Calculated properties

r2SCAN+rVV10 run on 5-atom titanium cluster on the (111) surface of copper, no chemical reaction with the support (remark: this method missed its lab check) finished: energy of the heaped or upright form less the flat-lying form = 0.34 eV
r2SCAN+rVV10 run on Ag_5 on clean Si(100)-p(2×2) with buckled dimers, no chemical reaction with the support (remark: this method missed its lab check) finished: energy of the heaped or upright form less the flat-lying form = 1.14 eV
GGA-PBEsol run on Ir_5 on TiN(111):O, with O in all sites of the next N layer, no chemical reaction with the support (remark: the same calculation in r2SCAN+rVV10 missed its lab check; rests on an intact structure that is metastable against reacting with the surface; an idealized termination) finished: energy of the heaped or upright form less the flat-lying form = -1.48 eV
rev-vdW-DF2 run on clean AlN(101̄0) surface with an adsorbed Zn_6 cluster, no chemical reaction with the support (remark: the same calculation in r2SCAN+rVV10 missed its lab check; a larger cell may hold a lower, longer shape) finished: energy of the heaped or upright form less the flat-lying form = 0.03 eV